DFT results

An oxygen interstitial adjacent to germanium substituting for silicon in alpha-quartz O2Si (charge -1, spin 1/2, about C1 symmetry, nucleus: O with 2 Si at 1.60 to 1.61 Å, 2.76 Å from the atom with the most spin) was studied in HSE06, where its principal ¹⁷O hyperfine value (smallest in size) equals -3.54 MHz, its principal ¹⁷O hyperfine value (middle in size) equals -3.58 MHz, its principal ¹⁷O hyperfine value (largest in size) equals -7.99 MHz and its core-polarization part of the isotropic ¹⁷O hyperfine coupling equals 0.90 MHz.
Within HSE06, silicon substituting for hafnium adjacent to carbon substituting for oxygen in monoclinic HfO2 (space group P2_1/c) (charge +3, spin 1/2, on the O site with 3 Hf at a mean 2.08 Å, about C1 symmetry, nucleus: O with 1 C at 1.33 Å and 2 Hf at 2.11 to 2.32 Å, 1.33 Å from the atom with the most spin) is found to have a principal ¹⁷O hyperfine value (smallest in size) of 3.89 MHz, a principal ¹⁷O hyperfine value (middle in size) of 5.06 MHz, a principal ¹⁷O hyperfine value (largest in size) of -61.3 MHz and a core-polarization part of the isotropic ¹⁷O hyperfine coupling of 16.9 MHz.
Within HSE06, antimony substituting for aluminum in α-Al2O3 (space group R-3c) (charge -1, spin 1/2, about C3 symmetry, nucleus: O with 4 Al at 1.88 to 2.00 Å, 2.93 Å from the atom with the most spin, mean of 3 alike) is found to have a principal ¹⁷O hyperfine value (smallest in size) of -37.0 MHz, a principal ¹⁷O hyperfine value (middle in size) of -37.1 MHz, a principal ¹⁷O hyperfine value (largest in size) of -51.9 MHz and a core-polarization part of the isotropic ¹⁷O hyperfine coupling of 3.23 MHz.